Calculated properties

With HSE06 on r²SCAN geometries, we obtain for an In atom (neighbours O at 2.03, 2.07, 2.11, 2.32 and 2.49 Å; nearest metal Zn at 3.14 Å; 4.53 Å from the defect) at an O vacancy (charge +1; the missing O was bonded to 1 In and 2 Zn; nearest metals Zn at 1.7 Å, In at 1.9 Å, Zn at 2.3 Å, In at 3.3 Å and Zn at 3.3 Å) in a-InGaZnO₄ cooled at a rate of 270 × 10¹² K/s (remark: not checked against measurements; a learned potential made the glass; it may ionize in a larger cell; this method's Ga and In couplings were 30 to 70% too small in two measured radicals; the isotropic part lacks core polarization; this form is never the stable one in HSE06) an isotropic hyperfine interaction with the indium-115 nucleus of 52.7 MHz, a principal ¹¹⁵In hyperfine coupling constant of least magnitude of 51.7 MHz, a principal ¹¹⁵In hyperfine coupling constant of intermediate magnitude of 52.1 MHz and a principal ¹¹⁵In hyperfine coupling constant of greatest magnitude of 54.2 MHz.